- Li2BiNbO6 in R3, -0.5% biaxial strain in the (0001) plane: DFT (PBEsol) calculated min. direct gap 1.689 eV
- Bi2Sb2S3Se3 in R3m, [1-100] axis strained uniaxially by +1.5%: revPBE+D3 (remark: doubtful: the gap is so narrow that the bands may be inverted) mh* (harmonic average over directions) 0.235 m₀
- CuInSe2 (copper indium diselenide) in P-4m2, (001) in-plane biaxial strain of -1%: WC lowest q = 0 optical phonon frequency ν_opt (minus sign if imaginary) 48.80 cm⁻¹
- ScGa2AlO6 in R3, -2.4% uniaxial strain along [0001]: GLLB-SC calculated min. direct gap 6.736 eV